| crystal | space group | case | functional | IP [eV] |
|---|---|---|---|---|
| K$_{2}$NaAgAl$_{4}$S$_{8}$ | No. 14 | (001) facet | r2SCAN+rVV10 | 5.21 |
| ZnAs2 | P21/c | (100) surface | r²SCAN | 4.50 |
| Mg$_{2}$ZnAs$_{2}$ | No. 43 | (100) facet | r2SCAN+rVV10 | 5.10 |
| BiFeO3 | Pna21 | (110) surface | r2SCAN+U | 5.56 |